formula, case, functional, remark, result
freestanding anatase (I41/amd) TiO2 (101) slab with 6 cation layers, "2×1 cell, bare, doped with 1 N for O and 1 F for O per 39 Å² cell, dopants in the middle layers", r2SCAN+rVV10, not checked against measurements, "average bond-vector change from doping in the 1-from-surface cation layer, both-face mean 0.01 Å; average bond-vector change from doping in the 2-from-surface cation layer, both-face mean 0.02 Å; average bond-vector change from doping in the 3-from-surface cation layer, both-face mean 0.08 Å"
"freestanding (0001)-oriented film of wurtzite GaN (P63mc, 7 cation layers thick)", "2×2 cell, with 3 × (OH⁻ added on the positive face and H⁺ added on the negative face), doped with 1 Al for Ga per 35 Å² cell, dopants in the outermost cation layer at the polarization's negative face", r2SCAN+rVV10, not checked against measurements, dopant-induced mean bond-vector change of cation layer 1 (layers counted from the polarization's positive face) 0.00 Å; dopant-induced mean bond-vector change of cation layer 2 (layers counted from the polarization's positive face) 0.00 Å; dopant-induced mean bond-vector change of cation layer 3 (layers counted from the polarization's positive face) 0.00 Å; dopant-induced mean bond-vector change of cation layer 4 (layers counted from the polarization's positive face) 0.00 Å; dopant-induced mean bond-vector change of cation layer 5 (layers counted from the polarization's positive face) 0.00 Å; dopant-induced mean bond-vector change of cation layer 6 (layers counted from the polarization's positive face) 0.01 Å
a free-standing (101) film of 6 cation layers cut from tetragonal (P42/nmc) Hf0.5Zr0.5O2, "indexed on a 3.6 × 3.6 × 5.2 Å cell, Hf and Zr in alternate planes, bare, doped with 1 Zn for Hf and 1 O vacancy per 45 Å² cell, dopants in the second cation layer", r2SCAN+rVV10, not checked against measurements; the doped film is only metastable, mean bond-vector displacement upon doping in cation plane 1 from the face nearest the dopants 0.51 Å; mean bond-vector displacement upon doping in cation plane 2 from the face nearest the dopants 0.33 Å; mean bond-vector displacement upon doping in cation plane 3 from the face nearest the dopants 0.10 Å; mean bond-vector displacement upon doping in cation plane 4 from the face nearest the dopants 0.02 Å; mean bond-vector displacement upon doping in cation plane 5 from the face nearest the dopants 0.01 Å; mean bond-vector displacement upon doping in cation plane 6 from the face nearest the dopants 0.01 Å
"t-ZrO2 (101) slab in vacuum (P42/nmc, 6 cation layers)", "indexed on a 3.6 × 3.6 × 5.2 Å cell, bare, doped with 2 Al for Zr and 1 O vacancy per 45 Å² cell, dopants in the middle layers", r2SCAN+rVV10, not checked against measurements; the doped film is only metastable, "average bond-vector change from doping in the 1-from-surface cation layer, both-face mean 0.14 Å; average bond-vector change from doping in the 2-from-surface cation layer, both-face mean 0.17 Å; average bond-vector change from doping in the 3-from-surface cation layer, both-face mean 0.45 Å"